We ran HSE on trigonal CuAsS in P-3m1 and found that its bulk modulus is 69 GPa.
We ran GFN1-xTB (tight binding) on rhombohedral B4PAs2Sb in R3m and found that its bulk modulus is 149 GPa.
When trigonal MgCd2Zn5Se8 in P3m1 is calculated with GGA-PBEsol, the bulk modulus is 58 GPa.
We ran HSE on BaLi2AgZn in I4mm and found that its bulk modulus is 21 GPa.
We ran HSE on trigonal Ir2Cd3 in P-3m1 and found that its bulk modulus is 125 GPa.
When K2Tl2SeS3 in Fmm2 is calculated with GGA-PBEsol, the bulk modulus is 23 GPa.
We ran PET-OMat-S+D3(BJ) (machine-learned potential) on monoclinic La2Al2SeS3 in Cm and found that its bulk modulus is 68 GPa.
When cubic MgZnIn in F-43m is calculated with PET-OMat-S (machine-learned potential), the bulk modulus is 45 GPa.
We ran SevenNet-0 (machine-learned potential) on tetragonal Sc3Ru2Pt in P4/mmm and found that its bulk modulus is 156 GPa.
When tetragonal SrAl2Te4 in I422 is calculated with GGA-PBEsol, the bulk modulus is 28 GPa.
When tetragonal TaW5Mo2 in I4/mmm is calculated with GGA-PBEsol, the bulk modulus is 301 GPa.
We ran rigid-ion Morse (force field) on cubic Zn6TiO8 in Fm-3m and found that its bulk modulus is 154 GPa.
We ran PET-MAD-S 1.6+D3(BJ) (machine-learned potential) on rhombohedral Sc4In2AlN7 in R3m and found that its bulk modulus is 213 GPa.
When trigonal RbGeSbBr6 in P312 is calculated with GGA-PBEsol, the bulk modulus is 11 GPa.
When trigonal TiPtS2Te2 in P3m1 is calculated with rVV10, the bulk modulus is 37 GPa.
When tetragonal W2Al in I4/mcm is calculated with HSE12s, the bulk modulus is 264 GPa.